HSE06 ΔSCF on r²SCAN+rVV10 geometries run on bare (101̄0) facet of hexagonal wurtzite ZnO, surface Zn atom (bonded to H and 3 O; 0.9 Å below the adsorbate-free surface's top heavy atom) beside the adsorbed product of the step SiH3* → SiH2* + H* (earlier: SiH3(NiPr2) dissociates at its bond to NiPr2), adsorbed at an areal density of 0.75/nm² (remark: its lab check passed, but had no case like this; its calibration, in a metal, may not carry over; the product may have lower forms) finished: Zn 2p3/2 BE (vs. E_vac of the adsorbate-free surface, one-point calibration to experiment) = 1026.72 eV